According to LC-ωPBE-D3(BJ)/SMD//B3LYP-D4, aqueous ring-opening hydrolysis of Si(NH₂)₂NH(SiH₂NH) (a cluster representing silicon nitride) via H₃PO₄-assisted Si–N cleavage at Si(NH₂)₂-NH (1 M etchant, 3 more waters treated explicitly, associative channel) (remark: this method missed its lab check; in ωB97M-V/SMD it lies below a neighboring minimum, so is no barrier from that side) has a Gibbs energy of the second transition state relative to the separated reactants (H transfer, 25 °C) of -15.2 kJ/mol, a Gibbs energy of the fourth transition state relative to the separated reactants (H transfer, 25 °C) of -70.2 kJ/mol and a Gibbs energy of the fifth transition state relative to the separated reactants (H transfer, 25 °C) of -90.2 kJ/mol.

At the r²SCAN level, an In atom (bonded to 5 O; 3.46 Å from the defect) at an O vacancy (charge +2; the missing O was bonded to 2 In and 2 Zn; nearest metals In at 2.0 Å, In at 2.2 Å, Zn at 2.6 Å, Zn at 2.9 Å and Zn at 3.1 Å) in amorphous 3:1:1 indium-gallium-zinc oxide (remark: such values missed their lab check, which had only other elements; a learned potential made the glass; includes a lasting rearrangement of the glass) shows a quadrupole coupling C_Q of ¹¹⁵In of 287 MHz and a field-gradient asymmetry η of 0.41.

According to B3LYP-D4/C-PCM, aqueous H₃O⁺-assisted acid hydrolysis of the Si-H bond in the Si model cluster Si(SiH₃)(OH)₂-H (3 more waters included explicitly, 1 mol dm⁻³ etchant, proceeds directly with no adduct) (remark: this method missed its lab check; probably too high, as the hydronium must stay beside the bond) has a Gibbs energy rise at 25 °C (between the two points that set ωB97M-V's barrier) of 119.8 kJ/mol.

At the r²SCAN level, the point defect Pt_Ti in lead zirconate titanate 50/50 (R3m, no. 160) (remark: this charge state isn't settled) shows a distance from the Pt atom to its nearest neighbour, O (charge +4) of 1.97 Å and a displacement of the Pt atom from the lattice site (charge +4) of 0.11 Å.

According to LDA on PBEsol geometries, randomly placed interstitial C atoms in nickel monoaluminide (Pm3̄m, no. 221) (11.8 for every 100 lattice sites, starting position chosen with an ML potential) (remark: the interstitials may not be on their most stable site; many interstitials left their starting site; a cell changed shape, which a film might not allow) has a change in energy per interstitial (if begun instead on the site that a DFT search chose) of -0.03 eV.

At the r2SCAN ΔSCF on r2SCAN+rVV10 geometries level, a C atom (bonded to 3 H and Si; one of 3 alike) of intact adsorbed SiMe3(NEt2) on clean W(110) surface (at a coverage of 0.88/nm²) (remark: its lab check passed, but had no case like this) shows a core-level C 1s binding energy (from the Fermi level, calibrated to one measured line) of 284.16 eV.

According to optB88-vdW//rev-vdW-DF2, the reaction Al(C2H5)(EtCp)* → Al(EtCp)* + C2H5* on Al-terminated Ni2Al3(10-11) (remark: the same calculation in rev-vdW-DF2 missed its lab check; an adsorbate's ring lies on the surface, and has nearly left its metal; the barrier may be too low, as DFT didn't follow the whole path; the barrier may be far too high, as the path may not begin at the reactant's lowest pose) has an activation barrier from the adsorbed reactant of 0.58 eV.

At the r²SCAN level, an In atom (bonded to 6 O; to 5 O without the defect; 3.57 Å from the defect) at an O vacancy holding two H (charge 0; as two H on metals; the missing O was bonded to 1 In, 1 Ga and 1 Zn; nearest metals Ga at 1.7 Å, Zn at 2.1 Å, In at 2.2 Å, Zn at 3.4 Å and Ga at 3.5 Å) in amorphous 2:1:2 indium-gallium-zinc oxide (remark: not checked against measurements; a learned potential made the glass; with the core hole its sign may differ) shows an initial-state In 1s binding-energy shift (relative to its element's mean in the defect-free film) of 0.41 eV and an initial-state In 1s binding-energy shift (relative to the same atom without the defect) of -0.16 eV.